First-principles data

reaction Ni(dmap)2* → Ni(CH3N(CH3)CH2C(CH3)O)(dmap)* + H* on Al/Ni-terminated NiAl(110), dmap: 1-dimethylamino-2-propoxide; harmonic transition-state theory on rev-vdW-DF2 (remark: this method missed its lab check on barriers); log10 of the forward rate constant in s⁻¹ at 200 °C: 0.3; log10 of the forward rate constant in s⁻¹ at 300 °C: 2.5; log10 of the forward rate constant in s⁻¹ at 400 °C: 4.0; log10 of the reverse rate constant in s⁻¹ at 300 °C, per site at unit coverages: -3.0; log10 of the reactive sticking probability at 300 °C: 0.0
the reaction MoO(OH)* → MoO* + OH* on Si-terminated tetragonal MoSi2(112); harmonic transition-state theory on optB88-vdW//rev-vdW-DF2 (remark: the same calculation in rev-vdW-DF2 missed its lab check on barriers); log10 of the forward rate constant in s⁻¹ at 200 °C: 2.7; log10 of the forward rate constant in s⁻¹ at 300 °C: 4.3; log10 of the forward rate constant in s⁻¹ at 400 °C: 5.5; log10 of the reverse rate constant in s⁻¹ at 300 °C, per site at unit coverages: 2.2
surface reaction IrH(PF3)4_ads → IrH(PF3)3_ads + PF3_ads at the Al/Ir-terminated (110) surface of IrAl; harmonic transition-state theory on RPBE//rev-vdW-DF2 (remark: a lower path, on which other bonds change too, may exist; the reactant is unbound in this method, so this means little); log10 of the forward rate constant in s⁻¹ at 200 °C: -6.4; log10 of the forward rate constant in s⁻¹ at 300 °C: -3.3; log10 of the forward rate constant in s⁻¹ at 400 °C: -1.0
reaction Ta((CH3)3CN)(N(CH3)2)3* + H* → Ta((CH3)3CN)(N(CH3)2)2* + HN(CH3)2* on Al-terminated Al3Ta(110); harmonic transition-state theory on r²SCAN+rVV10//rev-vdW-DF2 (remark: the same calculation in rev-vdW-DF2 missed its lab check on barriers); log10 of the forward rate constant in site⁻¹ s⁻¹ at 200 °C and unit coverages: 1.9; log10 of the forward rate constant in site⁻¹ s⁻¹ at 300 °C and unit coverages: 4.1; log10 of the forward rate constant in site⁻¹ s⁻¹ at 400 °C and unit coverages: 5.7; log10 of the reverse rate constant in s⁻¹ at 300 °C, per site at unit coverages: -2.6